We ran r²SCAN on a (101̄1) slab of Ho₅Ge₃C in P6₃/mcm (terminated by a half layer of C over Ho) and found that its surface energy σ is 1.17 J/m².